Al2Ge2O7 (C2/c) / r2SCAN / mean Bader atomic volume of aluminum: 3.4 Å^3 / mean Bader atomic volume of germanium: 7.3 Å^3 / mean Bader atomic volume of oxygen: 14.9 Å^3
Hf2ZrIrCu2Al3 (Amm2) / r2SCAN / mean Bader atomic volume of hafnium: 14.8 Å^3 / mean Bader atomic volume of zirconium: 14.6 Å^3 / mean Bader atomic volume of iridium: 33.1 Å^3 / mean Bader atomic volume of copper: 22.8 Å^3 / mean Bader atomic volume of aluminum: 8.8 Å^3
La4Pt3Sn (Pmm2) / r2SCAN / mean Bader atomic volume of lanthanum: 23.0 Å^3 / mean Bader atomic volume of platinum: 30.5 Å^3 / mean Bader atomic volume of tin: 32.6 Å^3
C4H10Cl2S2Zn (P21/c) / r²SCAN+rVV10 / mean Bader atomic volume of zinc: 12.7 Å^3 / mean Bader atomic volume of carbon: 9.8 Å^3 / mean Bader atomic volume of hydrogen: 6.2 Å^3 / mean Bader atomic volume of sulfur: 22.4 Å^3 / mean Bader atomic volume of chlorine: 33.1 Å^3
Li2CdGe (Fm-3m) / r2SCAN / mean Bader atomic volume of lithium: 3.5 Å^3 / mean Bader atomic volume of cadmium: 26.1 Å^3 / mean Bader atomic volume of germanium: 32.0 Å^3
SrNiPdGa (R3m) / r2SCAN / mean Bader atomic volume of strontium: 20.7 Å^3 / mean Bader atomic volume of nickel: 18.7 Å^3 / mean Bader atomic volume of palladium: 24.4 Å^3 / mean Bader atomic volume of gallium: 19.5 Å^3
Na4CoO4 (P-1) / r²SCAN+U / mean Bader atomic volume of sodium: 8.9 Å^3 / mean Bader atomic volume of cobalt: 9.5 Å^3 / mean Bader atomic volume of oxygen: 19.0 Å^3
V2O3 (Pbca) / r²SCAN+U / mean Bader atomic volume of vanadium: 8.0 Å^3 / mean Bader atomic volume of oxygen: 11.3 Å^3
Hf4Ru5Ga (P4/mmm) / r2SCAN / mean Bader atomic volume of hafnium: 12.6 Å^3 / mean Bader atomic volume of ruthenium: 19.8 Å^3 / mean Bader atomic volume of gallium: 12.4 Å^3
Zr6RhPt (I4/mmm) / r2SCAN / mean Bader atomic volume of zirconium: 18.9 Å^3 / mean Bader atomic volume of rhodium: 23.2 Å^3 / mean Bader atomic volume of platinum: 25.4 Å^3
Ca2GaSbO6 (P21/c) / r2SCAN / mean Bader atomic volume of calcium: 11.2 Å^3 / mean Bader atomic volume of gallium: 6.9 Å^3 / mean Bader atomic volume of antimony: 8.7 Å^3 / mean Bader atomic volume of oxygen: 12.7 Å^3
La3Ni4As4 (Immm) / r2SCAN / mean Bader atomic volume of lanthanum: 21.2 Å^3 / mean Bader atomic volume of nickel: 14.8 Å^3 / mean Bader atomic volume of arsenic: 21.5 Å^3
TiV2Ir (P42/mmc) / r2SCAN / mean Bader atomic volume of titanium: 10.0 Å^3 / mean Bader atomic volume of vanadium: 11.2 Å^3 / mean Bader atomic volume of iridium: 24.1 Å^3
ZrV2Mo (Immm) / r2SCAN / mean Bader atomic volume of zirconium: 15.4 Å^3 / mean Bader atomic volume of vanadium: 14.8 Å^3 / mean Bader atomic volume of molybdenum: 21.8 Å^3
La4Pd3Al (Pmm2) / r2SCAN / mean Bader atomic volume of lanthanum: 24.9 Å^3 / mean Bader atomic volume of palladium: 28.9 Å^3 / mean Bader atomic volume of aluminum: 26.3 Å^3
K2LaBiS4 (P2/m) / r²SCAN+rVV10 / mean Bader atomic volume of potassium: 21.1 Å^3 / mean Bader atomic volume of lanthanum: 21.2 Å^3 / mean Bader atomic volume of bismuth: 22.6 Å^3 / mean Bader atomic volume of sulfur: 33.9 Å^3
FrTaTeO6 (P312) / r2SCAN / mean Bader atomic volume of francium: 42.1 Å^3 / mean Bader atomic volume of tantalum: 9.3 Å^3 / mean Bader atomic volume of tellurium: 8.8 Å^3 / mean Bader atomic volume of oxygen: 16.6 Å^3
Ti6CoAl2 (P-62m) / r2SCAN / mean Bader atomic volume of titanium: 13.1 Å^3 / mean Bader atomic volume of cobalt: 20.7 Å^3 / mean Bader atomic volume of aluminum: 23.0 Å^3
CaGa (I4/mmm) / r2SCAN / mean Bader atomic volume of calcium: 15.3 Å^3 / mean Bader atomic volume of gallium: 32.7 Å^3
Pr2ZnPdO6 (P21/c) / r2SCAN / mean Bader atomic volume of praseodymium: 16.4 Å^3 / mean Bader atomic volume of zinc: 8.1 Å^3 / mean Bader atomic volume of palladium: 10.7 Å^3 / mean Bader atomic volume of oxygen: 11.9 Å^3
CsTlCu2Se2 (Cmcm) / r²SCAN+rVV10 / mean Bader atomic volume of cesium: 37.0 Å^3 / mean Bader atomic volume of thallium: 30.8 Å^3 / mean Bader atomic volume of copper: 17.3 Å^3 / mean Bader atomic volume of selenium: 34.5 Å^3
Y5ScIn3 (P-62m) / r2SCAN / mean Bader atomic volume of yttrium: 20.0 Å^3 / mean Bader atomic volume of scandium: 19.4 Å^3 / mean Bader atomic volume of indium: 43.0 Å^3
ordered Rb2Mg0.5Cd0.5Sn (C2/m) / r2SCAN / mean Bader atomic volume of rubidium: 34.8 Å^3 / mean Bader atomic volume of magnesium: 19.9 Å^3 / mean Bader atomic volume of cadmium: 44.7 Å^3 / mean Bader atomic volume of tin: 68.1 Å^3
Pd7AgSe2 (I4/mmm) / r2SCAN / mean Bader atomic volume of palladium: 16.9 Å^3 / mean Bader atomic volume of silver: 15.4 Å^3 / mean Bader atomic volume of selenium: 16.6 Å^3
Ba2GdO4 (I4/mmm) / r2SCAN / mean Bader atomic volume of barium: 25.4 Å^3 / mean Bader atomic volume of gadolinium: 13.2 Å^3 / mean Bader atomic volume of oxygen: 16.4 Å^3
Sc4Ni2RuGa (R-3m) / r2SCAN / mean Bader atomic volume of scandium: 10.9 Å^3 / mean Bader atomic volume of nickel: 20.3 Å^3 / mean Bader atomic volume of ruthenium: 25.2 Å^3 / mean Bader atomic volume of gallium: 23.8 Å^3
CaLaPdZn (Amm2) / r2SCAN / mean Bader atomic volume of calcium: 15.8 Å^3 / mean Bader atomic volume of lanthanum: 26.2 Å^3 / mean Bader atomic volume of palladium: 31.9 Å^3 / mean Bader atomic volume of zinc: 29.1 Å^3
La4PdSn (P21/m) / r2SCAN / mean Bader atomic volume of lanthanum: 27.7 Å^3 / mean Bader atomic volume of palladium: 33.1 Å^3 / mean Bader atomic volume of tin: 40.6 Å^3
C13H13CuKN2O3S (P-1) / r²SCAN+rVV10 / mean Bader atomic volume of sulfur: 30.8 Å^3
C24H32N2O4 (P-1) / r²SCAN+rVV10 / mean Bader atomic volume of carbon: 9.1 Å^3 / mean Bader atomic volume of hydrogen: 6.5 Å^3 / mean Bader atomic volume of oxygen: 14.4 Å^3 / mean Bader atomic volume of nitrogen: 15.0 Å^3
1T-PdS2 (P-3m1) / r²SCAN+rVV10 / mean Bader atomic volume of palladium: 14.1 Å^3 / mean Bader atomic volume of sulfur: 19.3 Å^3
CsKUS3 (C2/c) / r²SCAN+rVV10 / mean Bader atomic volume of cesium: 40.8 Å^3 / mean Bader atomic volume of potassium: 22.4 Å^3 / mean Bader atomic volume of uranium: 23.3 Å^3 / mean Bader atomic volume of sulfur: 38.2 Å^3